DFT results

BEEF-vdW on rev-vdW-DF2 geometries run on unmodified NiAl (110) surface, ordered monolayer of the carboxylic acid C13H23F3O2 (R-COOH → RCOO* + ½ H2, R = 12,12,12-trifluorododecyl), areal density 2.89 nm⁻², 1-molecule supercell (remark: this kind of calculation missed its lab check; such changes were mostly too negative) finished: work function change upon coating = -1.02 eV
r2SCAN meta-GGA run on amorphous In-Zn mixed oxide with a molar In-to-Zn ratio of 2:1, O atom (neighbours Zn at 1.92 Å (which has 4 O), In at 2.05 Å (5 O), In at 2.07 Å (6 O); 3.07 Å from the defect) at interstitial H (charge -1; as H on metal; nearest metals In at 1.8 Å, In at 2.0 Å, Zn at 2.9 Å, Zn at 3.1 Å and In at 3.4 Å) (remark: such values missed their lab check; a learned potential made the glass; usually not the lowest form at this charge) finished: ¹⁷O quadrupole coupling constant (C_Q) = 4.85 MHz, quadrupolar asymmetry parameter η_Q = 0.58
r2SCAN meta-GGA run on iridium oxide (P4_2/mnm, tetragonal), diffusion of interstitial iron (remark: not checked against measurements) finished: energy barrier for migration parallel to [001] = 0.35 eV, barrier to long-range 3D migration = 2.20 eV, solution energy at the highest saddle point, relative to bulk Fe = 1.98 eV
r²SCAN molecular dynamics run on disilicon dinitride oxide, silicon recoil atom, sinoite-type, c < b < a setting, N_3O_1 site, 200-atom supercell, 0 K, PKA direction ~3° from [100], 59° from a nearest-neighbour bond direction, impact parameter 1.5 Å to the N atom 0.9 Å ahead, one run with a 51.4 eV PKA finished: ΔE_pot at 3.6 fs (relative to the pristine crystal) = 4.09 eV, ΔE_pot at 4.82 fs (relative to the pristine crystal) = 5.50 eV, ΔE_pot at 7.33 fs (relative to the pristine crystal) = 7.61 eV, ΔE_pot at 11.23 fs (relative to the pristine crystal) = 11.40 eV, ΔE_pot at 16.76 fs (relative to the pristine crystal) = 15.66 eV, ΔE_pot at 24.16 fs (relative to the pristine crystal) = 21.81 eV
RPBE ΔSCF on r²SCAN+rVV10 geometries run on bare Rh(111), Si atom (in SiH; bonded to H, and to 3 Rh of the surface) of the adsorbed product of the step SiH2Cl* → SiH2* + Cl* (earlier: SiH2Cl2 dissociates at its bond to Cl), coverage 1.01 per nm² (remark: its lab check passed, but had no case like this; the product may have lower forms) finished: Si 2p3/2 binding energy (referenced to the Fermi level, calibrated to one measured line) = 99.11 eV
r2SCAN meta-GGA run on tetragonal strontium titanate, titanium-site mercury (HgTi), μ_tot(q = 0) = 0 μB, μ_tot(q = -1) = 1 μB, q = 0 in a metastable atomic configuration (remark: one charge is never the lowest (negative U); depends on the cell's size; may include a distortion of the host itself; this method missed its lab check) finished: (0/−) acceptor level above the valence band = 0.55 eV, (0/−) acceptor level below the conduction band = 1.75 eV
DD-PBE0 on HSE06 geometries run on BN (F-43m), C on B's site next to a vacancy of B, charge -1, spin 1/2, about Cs symmetry, nucleus: N with 3 B at 1.47 to 1.48 Å, 2.75 Å from the atom with the most spin, mean of 2 alike finished: a_iso(¹⁴N) = 10.7 MHz, ¹⁴N dipolar HFCC A_dip (A∥ = A_iso + 2A_dip) = 4.67 MHz, ¹⁴N nuclear quadrupole coupling constant = -2.72 MHz, spin density integrated over the atom's Voronoi cell = 0.082 electrons
r²SCAN ΔSCF on r²SCAN+rVV10 geometries run on clean Cu(111), C atom (bonded to 2 H and 2 C; one of 2 alike) of intact adsorbed trimethyl(pyrrolidino)silane, adsorbed at an areal density of 0.67/nm² (remark: its lab check passed, but had no case like this) finished: C 1s binding energy (referenced to the Fermi level, calibrated to one measured line) = 284.72 eV
optB88-vdW//rev-vdW-DF2 run on dissociation of adsorbed SiF4 into SiF3* and F* on the Ru/Si-terminated (110) surface of CsCl-type RuSi at a F precoverage of 12.3 nm⁻², supercell area of 0.97 nm² (remark: the same calculation in rev-vdW-DF2 missed its lab check on clean surfaces' barriers; the layer has a lower arrangement that the search missed; the surface itself rearranges; counts from the reactant's rearranged layer; may include a further rebuilding of the surface; it binds differently on the clean surface) finished: coverage-induced shift of the transition-state energy from its clean-surface value, both relative to the gas phase = 1.13 eV
transition-state theory with Eckart tunneling on PW6B95-D3(BJ)//ωB97X-D3(BJ) run on metathesis reaction RuOF4 + BCl3 → RuOClF3 + BCl2F in the gas phase (remark: not checked against measurements; part of the path wasn't followed, so the barrier may be higher) finished: log₁₀ of the rate coefficient in cm³ molecule⁻¹ s⁻¹ at 100 °C in the high-pressure limit = -18.3, log₁₀ of the rate coefficient in cm³ molecule⁻¹ s⁻¹ at 200 °C in the high-pressure limit = -17.5, log₁₀ of the rate coefficient in cm³ molecule⁻¹ s⁻¹ at 300 °C in the high-pressure limit = -16.9, log₁₀ of the rate coefficient in cm³ molecule⁻¹ s⁻¹ at 400 °C in the high-pressure limit = -16.5
HSE06 hybrid DFT run on bixbyite indium oxide, oxygen self-interstitial adjacent to interstitial hydrogen (O_i–H_i), μ_tot(q = +2) = 1 μB, μ_tot(q = +1) = 0 μB, q = +2 in a metastable atomic configuration (remark: the pair isn't bound at some charges; from an extrapolated curve; such barriers missed their lab check, and real ones can be far lower) finished: Marcus activation energy for electron capture by the defect in charge state +2 = 0.15 eV
r²SCAN on HSE06 geometries run on monoclinic zirconia, zirconium-site yttrium adjacent to zirconium-site tantalum (YZr–TaZr), charge -1, spin 1/2, about C1 symmetry, nucleus: Zr with 7 O at 2.05 to 2.28 Å, 3.43 Å from the atom with the most spin finished: spin density integrated over the atom's Voronoi cell = 0.017 electrons
r²SCAN+rVV10 run on single bismuth adatom at a close-packed step of Al(100) finished: relative energy of the lower-edge step site (terrace = 0) = -0.007 eV
RPBE run on diffusion of the pair of substitutional S and a vacancy on Si sites along the coincidence interface of C54 TiSi2(001) with N-terminated wurtzite AlN(000-1), AlN strained 2.5% and 1.9% to fit a 4:9 ratio of surface cells at 0.1° rotation, in the setting with a shortest and c longest (remark: the same calculation in r2SCAN missed its lab check; an idealized interface) finished: point-defect segregation energy from bulk TiSi2 (negative if exothermic) = -1.87 eV
r2SCAN meta-GGA run on wurtzite AlN (P63mc), Ti on Al's site next to interstitial H, charge -1, Cs symmetry, atom: the defect's H, with 1 Ti and 2 Al as neighbours finished: on-site force constant along the stiffest axis (all other atoms fixed) = 12.6 eV/Å², second-largest eigenvalue of the single-atom Hessian (all other atoms frozen) = 8.76 eV/Å², smallest eigenvalue of the on-site force-constant matrix with all other atoms held fixed = 5.44 eV/Å², harmonic ZPE(H) − ZPE(D) = 83 meV
HSE06 ΔSCF on r²SCAN geometries run on HfSiO4 (I41/amd), Y on Hf's site next to a vacancy of O, charge +1, atom: Hf with 7 O at 2.05 to 2.38 Å, 2.4 Å from the defect (remark: such values missed their lab check, which had only other elements; the frozen core may make Hf's shifts 10 to 20% too large) finished: Hf 4f binding energy shift with respect to the pristine bulk = 0.55 eV
r2SCAN meta-GGA run on zinc oxide (P6_3mc, hexagonal), Zn-site Cu at an a+c mixed threading dislocation (TMD), b = (1/3)⟨11-23⟩, u = [0001], gliding on (1-100), lowest-energy core of those found, linear defect density 1/(10.4 Å) finished: d_NN(Cu), bulk, q = 0 = 1.89 Å, Löwdin partial charge of Cu in the bulk for the 0 charge state = 1.22 e, Hirshfeld-projected atomic moment of copper in the bulk for defect charge 0 = 0.70 μ_B, bulk defect relaxation volume (q = 0) = -0.3 Å^3
PBEsol on HSE06 geometries run on alpha-quartz SiO2 (P3221), Hf on Si's site next to interstitial Cu, charge 0, spin 1/2, about C1 symmetry, nucleus: Cu with 2 O at 2.14 to 2.17 Å and 1 Hf at 2.61 Å, part of the defect and with the most spin (remark: transition-metal guests' couplings missed their lab check; this charge is never the stable one; the orbital term is left out, and may be large) finished: dipolar ⁶³Cu hyperfine coupling A_dip (A∥ = A_iso + 2A_dip) = 20.6 MHz
HSE06 on r²SCAN geometries run on a-InGaZnO (In:Ga:Zn = 2:1:3), O atom (neighbours In at 2.05 Å (which has 5 O), In at 2.09 Å (6 O), In at 2.11 Å (6 O); 2.95 Å from the defect) at interstitial H (charge -1; as H on metal; nearest metals Zn at 1.7 Å, In at 1.9 Å, Zn at 2.9 Å, Zn at 3.4 Å and Ga at 3.5 Å) (remark: such values missed their lab check; a learned potential made the glass; usually not the lowest form at this charge; includes a lasting rearrangement of the glass) finished: ¹⁷O quadrupole coupling constant (C_Q) = 4.70 MHz, quadrupolar asymmetry parameter η_Q = 0.40
PBEsol ΔSCF on HSE06 geometries run on amorphous Al2O3 on amorphous In3GaZn2O8, Al atom (bonded to 5 O at 1.75 to 1.91 Å; 2.3 Å from the defect's centre; 5.3 Å into the amorphous Al2O3 from the interface) at interstitial H (charge +1; 3.6 Å into the amorphous Al2O3 from the interface) in a stack (remark: atoms' shifts narrowly missed their lab check; one small model of the interface; includes a wider rearrangement of the stack; the frozen core made Al's shifts 12% off in test molecules) finished: Al 2p core-level shift with respect to the mean binding energy in the interior of a-Al2O3 without the defect = 0.09 eV, initial-state part of ΔE_B(Al 2p) w.r.t. the mean E_B of interior sites in amorphous Al2O3 with the defect absent = 0.02 eV, final-state shift ΔE_FS(Al 2p) vs. the mean line inside a-Al2O3 without the defect = 0.07 eV
r²SCAN ΔSCF on r²SCAN+rVV10 geometries run on bare (-111) surface of monoclinic HfO2, surface O atom (bonded to 2 Hf, and to Sn of the adsorbate; 0.1 Å above the adsorbate-free surface's top heavy atom) beside intact adsorbed Sn(NMe2)4, adsorbed at an areal density of 0.76/nm² (remark: its lab check passed, but had no case like this) finished: O 1s binding energy (referenced to the vacuum level of the adsorbate-free surface, calibrated to one measured line) = 534.72 eV, O 1s BE shift from the substrate signal = -0.77 eV, initial-state component of the O 1s binding energy shift with respect to the substrate line = -0.69 eV, final-state term of ΔE_B(O 1s) relative to the substrate peak = -0.08 eV
r2SCAN meta-GGA run on wurtzite AlN with Zn on 8.33% of the cation sites and Sn on 8.33% of the cation sites, stress-free, one quasi-random Al40Zn4Sn4N48 cell, uniform polarization reversal through the layered hexagonal structure (remark: the same calculation in r2SCAN+rVV10 missed its lab check; real films switch at far lower fields) finished: forward intrinsic coercive field (maximum-slope estimate from the switching path) = 31.4 MV/cm, theoretical intrinsic coercivity from the steepest slope of the polarization-reversal path, backward = 30.8 MV/cm
DFT (PBEsol) run on lone Bi adatom at a square-microfaceted A step on Hf(0001) (remark: the same calculation in r2SCAN+rVV10 missed its lab check on metal adatoms) finished: ΔE_ads at the bottom of the step, from the free atom (negative for exothermic adsorption) = -4.884 eV
PBEsol on rescaled r²SCAN geometries run on scandium trialuminide (Pm-3m, cubic), bromine trapped by the aluminum vacancy (remark: not checked against measurements) finished: common logarithm of the vacancy content per matrix atom that puts half of the Br in Br–vacancy complexes at 100 °C = -54.1, common logarithm of the vacancy content per matrix atom that puts half of the Br in Br–vacancy complexes at 400 °C = -30.1, common logarithm of the vacancy content per matrix atom that puts half of the Br in Br–vacancy complexes at 800 °C = -18.9